formula & symmetry & system & method & remark & isotropic hyperfine constant a(²⁹Si) [MHz] & ²⁹Si dipolar hyperfine coupling T (A∥ = a_iso + 2T) [MHz] \\
\hline
diamond cubic Si & Fd-3m & Pt on Si's site next to Se on Si's site, charge +1, spin 1/2, about C1 symmetry, nucleus: Si with 3 Si at 2.33 to 2.37 Å and 1 Pt at 2.34 Å, 2.34 Å from the atom with the most spin & r²SCAN on HSE06 geometries & sensitive to the k-mesh; rough, as it's sensitive to the k-mesh; the isotropic part lacks core polarization & -94.5 & -20.7 \\
3C-SiC & F-43m & C on Si's site next to C on Si's site, 3C polytype, charge +1, spin 1/2, about Cs symmetry, nucleus: Si with 4 C at 1.88 to 1.92 Å, 4.3 Å from the atom with the most spin & DD-PBE0 on HSE06 geometries & the isotropic part lacks core polarization & -12.9 & -2.06 \\